Calculated properties

Formula & Symmetry & Case & Theory & Remark & Result \\
\hline
L12 Cu$_{3}$Pd & - & Cr$_{\mathrm{Pd}}$ defect, 1 of 8 replaced & DFT (PBEsol) & - & substitution energy 1.5 eV \\
(110)-oriented Pb$_{2}$Se$_{3}$Tl$_{2}$ surface & C2/m, #12 & 4.1 Å thick layer & GAM & - & calculated smallest direct gap 1.380 eV \\
Ga2PSb & I-42d & (110) surface, 4.1 Å film & HSE06 hybrid DFT & - & surface energy 0.5 J/m² \\
TiTa5 & P21/m & - & DFT (PBEsol) & - & calculated band gap 0.0 eV \\
Rh2Cu & P-3m1 & Co substituting for Cu, 1 in 9 & DFT (PBEsol) & doubtful & net spin moment of the cell 2.508 μB \\
(101)-oriented AlIr$_{4}$ surface & I4/m, #87 & 9.7 Å thick layer & optPBE-vdW & - & calculated band gap 0.0 eV \\
(100)-oriented N$_{3}$Zr$_{4}$ surface & I4/mmm, #139 & 6.8 Å thick layer & r2SCAN+D3(BJ) & - & density of states within about 0.2 eV of the Fermi level 0.486 states/eV per atom \\
PtTeCl2 & - & neutral Pt vacancy in a sheet, 32-atom cell & HISS & doubtful & electron affinity 5.6 eV \\
BaMn$_{2}$O$_{5}$Sr & P4/mmm, #123 & Ti$_{\mathrm{Mn}}$ defect, 1 of 8 replaced & r2SCAN meta-GGA & not the ground state & lattice constant a 3.915 Å; lattice constant c 7.853 Å; mean distance from the doped site to its 5 nearest neighbours 1.924 Å; change in volume per atom 0.943 % \\
(11$\bar{2}$0)-oriented FeSbV surface & P6$_{3}$/mmc, #194 & 6.5 Å thick layer & r2SCAN meta-GGA & doubtful & magnetic moment 0.9 μB per atom \\
(100)-oriented CuHoS$_{2}$ surface & Pnma, #62 & 6.7 Å thick layer & DFT (PBEsol) & not the ground state & electron affinity 5.2 eV \\
(001)-oriented CN$_{2}$NbTi$_{2}$ surface & I4/mmm, #139 & 12.8 Å thick layer & DFT (PBEsol) & - & density of states within about 0.2 eV of the Fermi level 0.328 states/eV per atom \\
Co$_{4}$Ge$_{6}$Mn & I$\bar{4}$2m, #121 & - & DFT-LDA & - & density of states within about 0.4 eV of the Fermi level 0.450 states/eV per atom; spin polarisation near the Fermi level -19.08 %; largest spin moment on one atom 3.682 μB \\
MnNi$_{5}$Sb & P4/mmm, #123 & Fe$_{\mathrm{Mn}}$ defect, 1 of 4 replaced & DFT (PBEsol) & - & lattice constant a 3.523 Å; lattice constant c 7.145 Å; mean distance from the doped site to its 12 nearest neighbours 2.469 Å; change in volume per atom -0.050 % \\
Hf2Se3 & Cc & S substituting for Se (site 3 of 6), 1 in 24 & r2SCAN meta-GGA & - & lattice constant a 11.15 Å; lattice constant b 6.448 Å; lattice constant c 13.03 Å; mean distance from the doped site to its 4 nearest neighbours 2.506 Å; change in volume per atom -0.376 % \\
Ba1 Ni1 O5 Yb2 & Immm & (100) facet, d$_{slab}$ = 3.7 Å & DFT (PBEsol) & - & mean distance to the nearest neighbour 2.141 Å; distance between the film's outermost nuclei 2.574 Å; shortest distance between two atoms 2.035 Å \\